First-principles data

- GaN, N_i-Mn_Ga pair, charge -1, spin 2, about Cs symmetry, nucleus: Ga with 5 N at 1.93 to 2.03 Å, 3.16 Å from the atom with the most spin: DFT-HSE06 (remark: the isotropic part lacks core polarization) A_iso(⁶⁹Ga) 21.3 MHz, ⁶⁹Ga anisotropic hyperfine parameter b (A∥ = a + 2b) 1.32 MHz